DFT results

formula; case; functional; remark; result
amorphous In-Ga-O with In:Ga = 1:2; "In atom (neighbours O at 2.07, 2.08, 2.11, 2.12 and 2.26 Å; nearest metal Ga at 3.02 Å; 2.19 Å from the defect) at an O vacancy (charge +2; the missing O was bonded to 2 In and 1 Ga; nearest metals Ga at 2.1 Å, In at 2.2 Å, In at 2.4 Å, Ga at 2.9 Å and Ga at 3.4 Å)"; HSE06 on r²SCAN geometries; "such values missed their lab check, which had only other elements; a learned potential made the glass"; "¹¹⁵In NMR quadrupolar coupling parameter C_Q -237 MHz; EFG asymmetry parameter η 0.48"
amorphous In-Ga oxide (In:Ga = 2:1); "In atom (bonded to 6 O; to 5 O without the defect; 2.42 Å from the defect) at interstitial H (charge -1; as a hydroxyl; nearest metals In at 2.4 Å, In at 2.5 Å, In at 2.5 Å, In at 2.9 Å and Ga at 3.2 Å)"; HSE06 on r²SCAN geometries; "such values missed their lab check, which had only other elements; a learned potential made the glass; it may ionize in a larger cell; metals trap two of the electrons, and in HSE06 such forms are almost never as stable as charge +1; includes a lasting rearrangement of the glass"; ¹¹⁵In NMR quadrupolar coupling parameter C_Q 227 MHz
amorphous In-Ga-O with In:Ga = 3:1; "In atom (bonded to 5 O and 1 H; to 6 O without the defect; 2.21 Å from the defect) at an O vacancy holding one H (charge +1; as H on metal; the missing O was bonded to 4 In; nearest metals In at 2.2 Å, In at 2.4 Å, In at 2.6 Å, In at 2.7 Å and Ga at 2.9 Å)"; LAK on r²SCAN geometries; "such values missed their lab check, which had only other elements; a learned potential made the glass"; ¹¹⁵In NMR quadrupolar coupling parameter C_Q -267 MHz
amorphous In-Zn-O with In:Zn = 2:1; "In atom (bonded to 5 O and 1 H; to 5 O without the defect; 2.15 Å from the defect) at two interstitial H from a split H2 (charge 0; as one H on metal and a hydroxyl; the metals nearest to either H are Zn at 1.7 Å, In at 2.1 Å, In at 2.6 Å, In at 2.8 Å and In at 2.9 Å)"; r2SCAN meta-GGA; "such values missed their lab check, which had only other elements; a learned potential made the glass"; "¹¹⁵In NMR quadrupolar coupling parameter C_Q 153 MHz; EFG asymmetry parameter η 0.57"